Calculated properties

Rb3HCl2, (11-20) film, about 9 Å thick ({110} on the underlying cubic axes) / r2SCAN meta-GGA / electron affinity (EA): 0.6 eV
monoclinic Sn5Pd2Mg4 (P2/m), Cd replacing Sn (site 2 of 3), sublattice concentration 1/15 / DFT (PBEsol) (remark: doubtful) / substitution energy E_sub: 0.0 eV
CsScCdBr6 (P312), (11-20) surface, 3.5 Å film / HSE06 hybrid DFT / calculated VBM–CBM gap: 4.5 eV
tetragonal In4Ag (I4/m) / PET-OMAD-S (machine-learned potential) / volume: 23 Å³ per atom